Calculated properties

1. Sc3FeIn3Ge2 (10-10) surface in P-62m, 12.2 Å film: r2SCAN electron work function 3.48 eV